{"compound": "Ca4GdBi3", "space_group": "#162", "method": "r²SCAN", "total magnetic moment per atom [μ_B/atom]": 0.03}
{"compound": "Ta2Mo2O11", "space_group": "#166", "method": "TASK", "computed energy gap [eV]": 3.61}
{"compound": "Mn3OF5", "space_group": "#12", "method": "Boltzmann equation in r²SCAN", "r2SCAN BTE coherent share of κ_lat at 300 K [%]": 16.23, "average frequency-normalised phonon linewidth at 300 K (Boltzmann transport, r2SCAN) [%]": 3.35}
{"compound": "Sr3Pd2Sn7", "space_group": "Cmmm", "method": "r²SCAN", "total magnetic moment per atom [μ_B/atom]": 0.00}
{"compound": "Au2GeO3", "space_group": "#36", "method": "r²SCAN", "atomic volume [Å³ per atom]": 16.7}
{"compound": "Sc2MoO6", "space_group": "#150", "system": "temperature: 900, bands: hse06, carriers: electrons, doping: 19", "method": "AMSET without the carriers' screening of phonons (r²SCAN's bands fitted to HSE06's, with spin-orbit coupling)", "AMSET electron drift mobility at T = 900 K [cm²/Vs]": 1, "second-best-axis μn at 900 K computed with AMSET [cm²/Vs]": 1, "polar optical phonon (POP) fraction of intrinsic electron scattering at 900 K [%]": 100, "1/τ_POP (electrons, pure crystal, 900 K) [per ps]": 742.9, "electron mobility at n = 10¹⁹ cm⁻³ and 900 K (AMSET) [cm²/Vs]": 1, "n-type electrical conductivity from AMSET at a carrier density of 10¹⁹ cm⁻³ and T = 900 K [S/cm]": 1}
{"compound": "BaGdO2", "space_group": "R-3m", "method": "HSE", "HSE06 maximum zone-center phonon frequency without the non-analytical term correction [cm⁻¹]": 394}
{"compound": "MnSn2O6", "space_group": "Pbcn", "system": "(310) surface", "method": "r²SCAN", "ionization potential (IP) [eV]": 7.28}